First-principles data

bilayer of GaSe-type GaInS2 (S-Ga-In-S from the bottom) on HfSe2 in AbC CaaC stacking, stacking notation starts at the bottom, capitals mark anions, common in-plane lattice imposed on the layers by optB86b-vdW (remark: not checked against measurements; sensitive to the choice of valence shells) => energy relative to AbC AbbA stacking 83.22 meV per unit cell, spacing of the atomic planes bounding the van der Waals gap 3.673 Å